pristine Rh(111), surface Rh atom (bonded to H and 9 Rh; level with the adsorbate-free surface's top heavy atom; one of 2 alike) beside reacted MeSH (split into CH3S (on Rh) and H (on Rh)), surface coverage 1.01 nm⁻² by RPBE ΔSCF on r2SCAN+rVV10 geometries (remark: its lab check passed, but had no case like this; other products may be lower) → core-level Rh 3d5/2 binding energy (from the Fermi level, calibrated to one measured line) 306.82 eV, core-level Rh 3d5/2 binding-energy shift (relative to the substrate's own line) -0.40 eV